Simulation summary

1. a-HfO2 (6.7 OH/nm²), reaction O-H* + HfCpCl3 → O-Hf(C5H5)Cl2* + HCl (HfCpCl3 = trichloro(cyclopentadienyl)hafnium), 1.19 nm² of surface per supercell: HSE06-D3(BJ)//r²SCAN+rVV10 (remark: not checked against measurements; one patch of a glass that a learned potential made) E(separated products) − E(separated reactants) -1.26 eV
2. SiCl2N(CH3)2* decomposition to N(CH3)2* + SiCl2* on an Ni-terminated δ-Ni2Si(100) slab with axes labelled so that b < a < c: rev-vdW-DF2 (remark: not checked against measurements) ΔEr (each adsorbed species calculated separately) 0.31 eV
3. reaction TiCpCl3* + SiH3* → TiCpCl2* + SiH3Cl* on Si-terminated C54-TiSi2(111): r²SCAN+rVV10//rev-vdW-DF2 (remark: this method puts whole depositions too far uphill; a pose with a barely broken bond is lower) ΔEr (each adsorbed species calculated separately) 0.12 eV
4. surface reaction Al(CH3)3Cl(ads) + ScCl2(ads) → Al(CH3)2Cl(ads) + Sc(CH3)Cl2(ads) on Al/Sc-terminated Al3Sc(111): r²SCAN+rVV10//rev-vdW-DF2 (remark: this method puts whole depositions too far uphill; an adsorbate has partly split) ΔEr (each adsorbed species calculated separately) -0.72 eV